Computed values

Task: estimate the GGA-PBEsol result for triclinic AgPd3AuSn (P1).
Answer: polycrystalline shear wave velocity 1.794 km s⁻¹ and θD^el 238.7 K

Q: What does GGA-PBEsol give for orthorhombic Ba2Ag3P (Pmm2)?
A: The bulk modulus is 48 GPa.